Computed values

[DFT-HSE06] PtSnSe, (100)-oriented film, approx. thickness 9 Å, Ge instead of the outermost Sn: ionization energy = 4.98 eV
[DFT-PBEsol] (11-20) rhombohedral NaAcTe2 surface (No. 166), t_film = 9.4 Å: ionization energy = 4.49 eV
[HISS] (100) orthorhombic KCd2F5 surface (No. 71), t_film = 5.2 Å: ionization energy = 8.78 eV
[DFT-r2SCAN] (010) monoclinic MgCdZnTe3 surface (No. 8), t_film = 8.9 Å: ionization energy = 5.73 eV
[DFT-PBEsol] (001) monoclinic LiCrGe2O6 surface (No. 15), t_film = 5.1 Å: ionization energy = 5.54 eV
[DFT (LDA)] (010) orthorhombic lithium zirconium oxide surface (No. 65), t_film = 9.5 Å: ionization energy = 6.16 eV
[rev-vdW-DF2] NbTeI3 (P2/c), sheet, 1 layer: ionization energy = 5.34 eV
[DFT-HSE06] (11-20) delafossite copper(I) aluminate surface (No. 166), t_film = 5.7 Å: ionization energy = 5.44 eV
[rMS-RPBEl] (11-20) hexagonal caesium bromide surface (No. 194), t_film = 12.4 Å: ionization energy = 5.01 eV; vs lab value: CsBr (Pm-3m): ionisation energy = 7.29 eV (photoelectric threshold)
[DFT-r2SCAN] (11-20) rhombohedral MgCu2Se2 surface (No. 166), t_film = 11.7 Å: ionization energy = 4.97 eV
[optB88-vdW] (110) orthorhombic In2AlAs3 surface (No. 36), t_film = 12.4 Å: ionization energy = 5.30 eV
[r²SCAN+rVV10] (11-20) trigonal BaMnP2Se8 surface (No. 147), t_film = 9.1 Å: ionization energy = 5.50 eV